Calculated properties

clean Ir(111), surface Ir atom (bonded to H and 9 Ir; level with the adsorbate-free surface's top heavy atom; one of 4 alike) beside reacted H2 (split into 2 × H (on Ir)), coverage 0.98 per nm² by r2SCAN+rVV10 (remark: other products may be lower) -> Ir-H bond distance 1.91 Å, min. Ir-Ir bond distance 2.66 Å, d_max(Ir–Ir) 2.80 Å